First-principles data

HfFeGe (P-62m) by PBEsol (remark: doubtful) -> spin polarisation near the Fermi level -7.73 %, largest spin moment on one atom 0.273 μB
awaruite (FeNi₃), (111) surface, 6.0 Å thick layer by PBEsol (remark: doubtful) -> spin polarisation near the Fermi level -54.43 %
S₃SeWZr (#156), Fe_W, 1/4 substitution by rev-vdW-DF2 -> spin polarisation near the Fermi level 21.70 %, net spin moment of the cell 1.78 μB, largest spin moment on one atom 1.641 μB
Fe₂Sc (#227), Zr_Sc, 1/8 substitution by PBE (remark: doubtful: the average over energy may be far from the value at the Fermi level itself, and can even change the other way) -> spin polarisation near the Fermi level 6.11 %
NiTi₂ (#225), neutral Bᵢ, 24-atom supercell by PBEsol -> spin polarisation near the Fermi level 4.22 %
MnPd4Zn (P21/m), (010) surface, 6.2 Å film by PBE (remark: not the ground state; doubtful) -> spin polarisation near the Fermi level -5.10 %
Co₂Hf (#227), Fe_Co, 1/16 substitution by r2SCAN (remark: doubtful) -> spin polarisation near the Fermi level -28.90 %, net spin moment of the cell 16.5 μB, largest spin moment on one atom 2.299 μB
L12-ordered Fe₃Pt, (111) surface, 8.6 Å thick layer by r2SCAN -> spin polarisation near the Fermi level -64.33 %, largest spin moment on one atom 3.172 μB